## Zr5Sn3Sb (space group P63/mcm)
r2SCAN results
wavelength of the reflectance dip: 530 nm
R_min at the reflectivity dip: 43 %

## YHf4Rh5 (space group P4/mmm)
r2SCAN results
ΔHf: -0.91 eV atom⁻¹

## AlAm3O6 (space group Cmc21)
r2SCAN results
magnetisation μ0M: 1.46 T

## NiAu6Zn (space group P4/mmm)
r2SCAN results
reflectance at a wavelength of 450 nm: 52 %
reflectance at a wavelength of 550 nm: 63 %
reflectance at a wavelength of 633 nm: 71 %
reflectance at a wavelength of 650 nm: 72 %